First-principles data

compound; space group; case; method; remark; result
garnet Al₅Y₃O₁₂; -; neutral oxygen vacancy (V(O)), net charge 0; CCSD(T) embedded in RPA+; this method missed its lab check; formation energy referenced to half an isolated O₂ molecule 7.26 eV
CaBiCuSe3; P21/m; (001) surface, ending in Se over BiSe; r²SCAN+rVV10; -; surface formation energy 0.46 J/m2
tetragonal Ru₂HfY(001) slab; P4/mmm, tetragonal; terminated by half a plane of Y over Ru; DFT (r2SCAN); -; surface formation energy 2.06 J/m2
trigonal Cu₂CaSrAs₂(101̄1) slab; P3̄m1, trigonal; terminated by half a plane of Ca over Cu, from the bulk band edges; DFT (r2SCAN); -; ionization potential 2.28 eV